Simulation summary

Hf3CN2 (P6322) by revPBE → electronic DOS in a window of about ±0.4 eV centered on the Fermi energy 0.272 states/eV per atom
ruthenium niobium oxide RuNbO4 (Cmmm), (001) biaxial strain, ε∥ = +2.4%, ε⊥ = 0 by GGA-PBE → average nearest-neighbour interatomic distance 2.041 Å, shortest Ru–neighbor distance in the first coordination shell 2.058 Å, longest Ru–neighbour distance in the first coordination sphere 2.105 Å
AsBMn2V (Cmcm) by GGA-PBE → unit-cell edge length a 3.237 Å, length of lattice vector b 9.146 Å, unit-cell parameter c 8.047 Å
Ba-Sr-Au compound BaSrAu10 (P6/mmm), uniaxially strained by +1.6% along [0001] by GGA-PBEsol (remark: doubtful: the k-mesh, or the interpolation on it, may be too coarse) → unit-cell edge length a 5.602 Å, unit-cell parameter c 9.320 Å, average nearest-neighbour interatomic distance 2.885 Å, shortest Au–neighbor distance in the first coordination shell 2.801 Å, longest Au–neighbour distance in the first coordination sphere 2.846 Å
GeSe2Sn (Pmn2_1), (010)-plane biaxial strain: +2.4% by rev-vdW-DF2 → calculated minimum direct band gap 0.876 eV
Rb-Pt-Pd compound Rb4PtPd (R-3m) by GGA-PBEsol → B0 13 GPa
Cd2SSe (P-4m2), (001)-plane biaxial strain: -3% by RPBE → average volume per atom 28.2 A^3/atom
Y2Sc3N5 (I4/mmm) by GGA-PBE → average volume per atom 13.0 A^3/atom
Ni-Mn compound NiMn (R-3m) by AM05 (remark: doubtful: it includes the strain energy of another functional's geometry) → formation energy from the elements 0.09 eV per atom
potassium scandium zirconium oxide KScZr2O6 (Amm2), under 8 GPa by GGA-PBEsol → longest K–neighbour distance in the first coordination sphere 3.568 Å, relative volume variation -5.265 %
rutile O2Ti (P4_2/mnm), uniaxial [110] strain of +4.5%, laterally clamped by GGA-PBEsol → softest optical mode frequency at q = 0 (negative if unstable) -233.5 cm-1, mean clamped-ion dielectric constant 7.925, n_avg (long-wavelength limit, mean over directions) 2.815; vs experiment: unstrained O2Ti (rutile, P42/mnm): electronic permittivity 7.37 (weighted mean over directions), refractive index 2.584 (at 618 nm)
chromium tantalum selenide CrTaSe4 (P-6m2) by rev-vdW-DF2 (remark: doubtful) → formation energy from the elements -0.61 eV per atom